Crystal; Symmetry; System; Functional; Lattice constant a [Å]; Lattice constant b [Å]; Lattice constant c [Å]; Density [g/cm³]; Mean distance to the nearest neighbour [Å]
C4H10N4Se2; P-1; at 4 GPa; HSE06+D3; 5.644; 6.978; 9.626; 2.557; 1.149